First-principles data

tetragonal TlBa8InSb6O24 in I-4m2 was studied in r2SCAN+rVV10, where its heat of formation equals -2.32 eV atom⁻¹. Within r2SCAN+U, orthorhombic Rb2TiO3 in Cmce is found to have an elastic shear modulus of 17 GPa and a Young modulus of 43 GPa.